{"compound": "MAX-phase CGaTi2", "system": "lead substituting for gallium (PbGa), sublattice concentration 1/8", "method": "PBEsol", "unit-cell parameter a [Å]": 3.060, "cell length c [Å]": 13.38, "doped-site bond distance d_avg, averaged over the 12 nearest neighbours [Å]": 2.972, "per-atom volume change ΔV/V_0 [%]": 1.611}
{"compound": "Mo2Nb", "space_group": "Fmmm", "system": "tantalum substituting for niobium (TaNb), dopant: Ta, 8.33%", "method": "PBE", "unit-cell parameter a [Å]": 3.202, "b [Å]": 4.565, "cell length c [Å]": 13.52, "doped-site bond distance d_avg, averaged over the 8 nearest neighbours [Å]": 2.797, "per-atom volume change ΔV/V_0 [%]": 0.040}
{"compound": "GeSn", "space_group": "F-43m", "method": "r2SCAN", "unit-cell parameter a [Å]": 6.129, "crystal density [g/cm3]": 5.520, "average distance from each atom to its closest neighbor [Å]": 2.654, "average distance between Sn and its 4 nearest neighbours [Å]": 2.654}
{"compound": "IrAl2", "space_group": "P4/mmm", "system": "Sn substituting for Al, 1 in 16", "method": "PBE", "unit-cell parameter a [Å]": 4.296, "cell length c [Å]": 2.807, "doped-site bond distance d_avg, averaged over the 10 nearest neighbours [Å]": 2.980, "per-atom volume change ΔV/V_0 [%]": 0.124}